DFT results

According to DD-r2SCAN, a missing Si atom in beta-silicon nitride (in its lowest form at each charge) (remark: the supercell may bias an open shell's anisotropy; not checked against measurements) has a linear strain dependence of the formation energy under in-plane biaxial tension on (001), defect charge -1, Fermi level pinned at the valence band edge of 84 meV/%, a strain sensitivity of the defect formation energy under [100] uniaxial tensile stress, signed minimum over orientations (q = -1, Fermi level at VBM) of -57 meV/% and a maximum strain derivative of the defect formation energy over orientations, uniaxial tension along [100], charge state -1, Fermi level at the VBM of 110 meV/%.